{"formula": "HfZrMo₂Si₂", "sg": "Cm", "xc": "PET-MAD-S 1.6 (machine-learned potential)", "atomic volume [Å³ per atom]": 16}